First-principles data

When the reaction O(surface) + 2 HF(g) → 2 F(surface) + H2O(g) on initially bare monoclinic WO3(001), after replacing 1.8 O per nm² by 2 F each (1.08 nm² cell) is calculated with HSE06//r²SCAN+rVV10 (remark: not checked against measurements), the mean reaction energy between zero coverage and this coverage is -0.47 eV and the interval-averaged reaction energy (coverage from 0.9/nm² to the current coverage) is -0.33 eV. We ran r²SCAN+rVV10 on an As dangling bond (back-bonds to one As, one Ga and one In) near Al2O3 on In0.5Ga0.5As(001) with an As-terminated surface (1.4 Å into the In0.5Ga0.5As from interface 2, the lower As-terminated (001) face of In0.5Ga0.5As against Al2O3, total charge 0, reaction: among the atoms of As-Cl + H2O, a step that breaks As-Cl, Al-O, Al-O and O-H and forms As-O, O-H, O-Al, Al-Cl and Al-O) (remark: one path at one site in one model; a more direct path may be much lower; an end point may not be fully relaxed; more than one step, with one saddle converged; the path dips below its start; not checked against measurements) and found that its forward activation energy is 1.79 eV. When Ru on C's site in C (Fd-3m) (charge -1, spin 1/2, about C3v symmetry, nucleus: C with 4 C at 1.52 to 1.55 Å, 4.03 Å from the atom with the most spin, mean of 3 alike) is calculated with DD-PBE0 on HSE06 geometries, the carbon-13 contact hyperfine coupling is 18.3 MHz, the ¹³C anisotropic hyperfine parameter b (A∥ = a + 2b) is 1.16 MHz and the Voronoi atomic spin population ρ is 0.010 electrons. When Hacac/Rh(100) (Hacac: acetylacetone (enol)) is calculated with rev-vdW-DF2, the adsorption-induced change in zero-point energy is -0.03 eV, the net atoms-in-molecules (AIM) charge of the adsorbate is -0.43 e, the adsorption-induced work function change at a coverage of one adsorbate per 1.16 nm² is -0.72 eV and the highest harmonic wavenumber of the adsorbate is 3068 cm-1.